Simulation summary

We ran DFT (PBEsol) on Fe4Ni intermetallic (I4/mmm, tetragonal) (remark: doubtful) and found that its electronic density of states near the Fermi level (within about 0.2 eV) is 1.217 states/eV per atom and its spin polarization P close to the Fermi level is -46.84 %.